Computed values

a free-standing (210) film of 8 cation layers cut from antipolar orthorhombic (Pbca) ZrO2, indexed on a 10.1 × 5.3 × 5.1 Å cell, with 3 H2O taken up on each face per 74 Å² cell by r2SCAN+rVV10 (remark: not checked against measurements) -> percent change in the distance between cation planes 1 and 2 with respect to the bulk (counting inward from each surface and averaging the two) -2.6 %, percent change in the distance between cation planes 2 and 3 with respect to the bulk (counting inward from each surface and averaging the two) 1.1 %, percent change in the distance between cation planes 3 and 4 with respect to the bulk (counting inward from each surface and averaging the two) -0.5 %, percent change in the distance between cation planes 4 and 5 with respect to the bulk (counting inward from each surface and averaging the two) 0.5 %